{"formula": "cubic Y6InBiC2", "sg": "Fm-3m", "xc": "r²SCAN", "atomic volume [Å^3/atom]": 23.7}